First-principles data

| formula | space group | case | functional | remark | result | experiment |
|---|---|---|---|---|---|---|
| D019 GaFe$_{3}$ | - | - | N12 | - | electronic DOS in a window of about ±0.4 eV centered on the Fermi energy 0.877 states/eV per atom; spin polarization P close to the Fermi level -18.84 %; largest atomic spin magnetic moment 2.204 μ_B | GaFe3 (Fm-3m): ordered moment = 2.18 μB (for Fe, 298 K, site D) |
| Zn4SSe3 | P3m1 | neutral Cu interstitial, 32-atom cell | r2SCAN+D3(BJ)-ATM | doubtful: the moment doesn't fit the electron count, so bands are partly filled on this k-mesh | theoretical largest gap near E$_{F}$ 1.199 eV; theoretical ε(lowest unoccupied) − ε(highest occupied) 0.000 eV | - |
| wurtzite-derived beryllium silicon nitride | - | (010) facet, 5.7 Å film | DFT-PBEsol | - | surface energy γ 2.52 J/m^2 | - |
| Sn$_{3}$In$_{3}$Ni$_{5}$Rh | Pmm2 | $\mathrm{Sb_{Sn}}$ center (next to 3 In, 4 Ni and 2 Rh), 1 in 6 | PET-OMAD-S (machine-learned potential) | - | substitutional energy 0.26 eV | - |
| MnMg$_{2}$I$_{4}$Br$_{2}$ | C2/m | - | r2SCAN+rVV10 | doubtful | directionally averaged hole effective mass (harmonic mean) 0.935 m_e | - |
| In$_{2}$Pt$_{3}$ | P6$_{3}$/mmc | - | vdW-DF-C09 | doubtful | electronic DOS in a window of about ±0.4 eV centered on the Fermi energy 0.223 states/eV per atom | - |
| InFeTi$_{2}$ | - | slab model of the (110) surface, about 8 Å thick (on the ordered crystal's own axes) | DFT (LDA) | - | theoretical E$_{g}$ 0.00 eV | - |
| lithium peroxide | Pnma | (001) facet, 15.4 Å film | r2SCAN+rVV10 | - | ionization potential 4.15 eV | - |
| TaNa$_{2}$CsS$_{4}$ | I$\bar{4}$2m | (100) facet, 7.2 Å film | TM | doubtful: it includes the strain energy of another functional's geometry | surface energy γ 0.25 J/m^2 | - |
| AlPd$_{2}$Sr$_{2}$ | Fdd2 | (100) facet, 7.7 Å film | DFT-PBEsol | - | electronic DOS in a window of about ±0.2 eV centered on the Fermi energy 0.707 states/eV per atom | - |
| AlNi$_{8}$ | I4/mmm | (001) facet, 3.5 Å film | hybrid DFT (HSE06) | - | theoretical E$_{g}$ 0.00 eV | - |
| Ga$_{5}$InPAs$_{5}$ | Pm | $\mathrm{Cd_{Ga}}$ center (site 4 of 5), 1 in 10 | PET-OMat-S+D3(BJ) (machine-learned potential) | - | substitutional energy 0.98 eV | - |
| BiSr$_{4}$Cs$_{2}$SbO$_{10}$ | C2/m | - | MACE-MPA-0 (machine-learned potential) | - | cell volume per atom 17.7 A^3/atom | - |
| MgCaSr$_{2}$Cl$_{8}$ | Immm | - | rSCAN | - | directionally averaged hole effective mass (harmonic mean) 2.338 m_e | - |
| ZrICl | C2/m | Br substituting for Cl, 8.33% Br | DFT (LDA) | doubtful: the k-points may have missed a band edge, or a crossing of bands | theoretical largest gap near E$_{F}$ 0.478 eV; theoretical ε(lowest unoccupied) − ε(highest occupied) 0.478 eV | - |
| PdNi3 | C2/m | (010) surface, 5.2 Å film | PBEsol+DMFT | - | largest lasting magnetic moment of any d shell in the paramagnetic regime 0.829 μ_B; maximum equal-time d-shell moment 1.040 μ_B; QP mass enhancement 3.724 | - |
| Ga$_{4}$Ag$_{5}$ | I4/mmm | (100) facet, 9.9 Å film | hybrid DFT (HSE06) | doubtful | electronic DOS in a window of about ±0.2 eV centered on the Fermi energy 0.268 states/eV per atom | - |
| Sr6RhSb2 | - | (10-10) film, about 8 Å thick (on the ordered crystal's own axes), with Na for the outermost Sr | HISS+SOC | - | theoretical E$_{g}$ 0.00 eV | - |
| AgRaLiAs$_{2}$ | I$\bar{4}$m2 | - | DFT (r2SCAN) | - | electronic DOS in a window of about ±0.4 eV centered on the Fermi energy 0.179 states/eV per atom | - |
| Co$_{4}$MoNb | P$\bar{3}$m1 | (10$\bar{1}$0) facet, 4.0 Å film | LDA+SOC | - | electronic DOS in a window of about ±0.2 eV centered on the Fermi energy 1.451 states/eV per atom; largest single-atom μ$_{orb}$ (magnitude) 0.038 μ_B | - |
| In4GaAlN6 | R3 | O substituting for N (next to 4 In), 1 in 12 | DFT (r2SCAN) | - | lattice parameter a 5.902 Å; cell parameter along the c axis 16.71 Å; average distance from the dopant site to its 4 nearest neighbors 2.163 Å; volume change per atom 0.757 % | - |
| Ga2Al2NP3 | Cm | (010) surface, 5.5 Å film | DFT (r2SCAN) | - | surface energy γ 0.96 J/m^2 | - |
| Mo$_{9}$W$_{10}$Hf$_{2}$C$_{21}$ | P$\bar{6}$2m | far pair | r2SCAN+SOC | - | electronic DOS in a window of about ±0.4 eV centered on the Fermi energy 0.299 states/eV per atom | - |
| RhCoNiAl3 | P3m1 | (11-20) surface, 4.1 Å film | optB88-vdW | - | work function 4.64 eV | - |
| Cu2HgSiSSe3 | Cm | In substituting for Hg, 20% In | DFT (r2SCAN) | - | theoretical largest gap near E$_{F}$ 0.240 eV; theoretical ε(lowest unoccupied) − ε(highest occupied) 0.000 eV | - |
| BaCoSeSO8 | Cm | - | TM | - | largest atomic spin magnetic moment 2.669 μ_B; median of the optical transition energies 10.11 eV | - |
| L21 SnPd$_{2}$Ti | - | - | hybrid DFT (HSE06) | doubtful: it includes the strain energy of another functional's geometry | ΔE$_{f}$ -0.77 eV atom⁻¹ | - |
| SrCa5O6 | C2/m | - | RS-DDH | - | theoretical E$_{g}$ 6.00 eV | - |
| ordered ZrSe$_{1.5}$Te$_{0.5}$ | C2/m | $\mathrm{V_{Te}}$[0] center, 36-atom cell, from the pure elements | rVV10 | - | formation energy 2.03 eV | - |
| ordered Cd$_{0.6}$Zn$_{0.4}$S | R3m | $\mathrm{P_{S}}$ center (site 5 of 5), 20% P | hybrid DFT (HSE06) | - | theoretical largest gap near E$_{F}$ 1.381 eV; theoretical ε(lowest unoccupied) − ε(highest occupied) 0.000 eV | - |
| Al$_{12}$GeP$_{7}$As$_{2}$Sb$_{2}$ | P1 | close pair | DFT (r2SCAN) | doubtful: the reference from which the result counts may be unsound | pairwise interaction energy ΔE$_{int}$ (positive = repulsive) -0.249 eV | - |
| Pb$_{3}$InRu$_{2}$ | Fmmm | - | hybrid DFT (HSE06) | - | theoretical E$_{g}$ 0.00 eV | - |